DFT results

formula; space group; case; method; result; observed
Ga2AlAs3; P-4m2; P-4m2 order with 44% unlike pairs; MACE-MPA-0+D3(BJ) (machine-learned potential); average volume per atom 22.8 A^3/atom; -
15R-silicon carbide; -; -; MACE-MPA-0 (machine-learned potential); softest optical mode frequency at q = 0 (negative if unstable) 157.1 cm-1; -
AgGaSeS; I212121; -2% biaxial strain in the (001) plane; PET-MAD-S 1.6 (machine-learned potential); "energy relative to the unstrained structure 3.258 meV atom⁻¹; average in-plane normal stress (+ tensile, − compressive) -1.158 GPa"; -
ZnCo2Se4; Fd-3m; -; MACE-MPA-0 (machine-learned potential); average volume per atom 19.1 A^3/atom; -
PbPtSTe; R3m; -; DFT (PBEsol); "volumetric mass density 9.892 g/cc; average nearest-neighbor distance 2.683 Å; lattice parameter a 3.707 Å; c-axis length 23.78 Å; ⟨d⟩ from the Pt site to its 6 NNs 2.551 Å"; -
RhCo3; P-6m2; -; DFT (PBEsol); "Fermi-surface average of v_F 2.979 10⁵ m/s; highest spin moment of any atom 1.718 μB; direction-averaged Drude plasma frequency 5.933 eV; free-carrier plasma energy in the ab plane 6.270 eV; ħω_p,c 5.193 eV; direction-averaged resistivity scaling figure of merit (ρ_0λ) 6.645 10⁻¹⁶ Ω m²"; -
sodalite-type magnesium oxide; -; -; r2SCAN meta-GGA; calculated electronic band gap 3.26 eV; MgO (magnesia, Fm-3m): band gap = 7.8 eV
TiGe; F-43m; -; revTPSS; average volume per atom 24.2 A^3/atom; -
ordered Si2.5Ge0.5C2; I-4m2; -; DFT (PBEsol); E_form -0.01 eV per atom; -
GaRbF4; I-4m2; -; DFT (PBE); "volumetric mass density 3.329 g/cc; average nearest-neighbor distance 1.997 Å; lattice parameter a 7.683 Å; c-axis length 3.906 Å; ⟨d⟩ from the Rb site to its 8 NNs 3.004 Å"; -
Ga5Al3S8; P3m1; on the lattice of Ga5Al3Se8; r2SCAN meta-GGA; directional harmonic mean hole mass ⟨1/m_h*⟩⁻¹ 1.462 mₑ; -
Ni6PtFe; Pmm2; -; DFT (PBEsol); longest Ni bond length in the first coordination shell 2.586 Å; -